{"compound": "gaseous phenol", "method": "ωB97X-D3(BJ)", "sum of Hirshfeld atomic charges in the OH group [e]": -0.02, "Hirshfeld partial atomic charge on the carbon without a bonded hydrogen neighbour [e]": 0.06, "minimum Hirshfeld charge on a single CH group [e]": -0.03, "most positive Hirshfeld charge on a single CH group [e]": -0.01}
{"compound": "gaseous HOCO⁺", "system": "singlet, cation of: hydroxyformyl radical", "method": "ωB97X-D3(BJ)", "sum of Hirshfeld atomic charges in the OH group [e]": 0.38, "C Hirshfeld charge [e]": 0.56, "Hirshfeld partial atomic charge on the oxygen without a bonded hydrogen neighbour [e]": 0.06}